DFT results

We ran WC on L12 VPt3 (-0.5% isotropic strain within the (111) plane) (remark: doubtful) and found that its mean Fermi speed is 2.566 10⁵ m/s.

We ran PBEsol+SOC on C1 Ge1 Pb2 (P-4m2) (remark: doubtful) and found that its mean Fermi speed is 3.855 10⁵ m/s.

We ran DFT (PBEsol) on Co1 Fe1 Ni1 Pt1 (Pmmm) (-1.5% axial strain in the [010] direction) (remark: doubtful) and found that its mean Fermi speed is 3.625 10⁵ m/s.

When CsCl-type IrAl is calculated with DFT (LDA), the mean Fermi speed is 4.470 10⁵ m/s.

When CsCl-type LiAg (Pm-3m) is calculated with DFT (PBEsol) (remark: doubtful), the mean Fermi speed is 10.11 10⁵ m/s.

When Ag1 In1 (P3m1) (-0.8% axial strain in the [0001] direction) is calculated with DFT (PBE), the mean Fermi speed is 9.306 10⁵ m/s.

When layered LiTiO2 is calculated with DFT (PBEsol) (remark: doubtful), the mean Fermi speed is 4.611 10⁵ m/s.

When AuCu I is calculated with MS2 (remark: doubtful), the mean Fermi speed is 10.80 10⁵ m/s.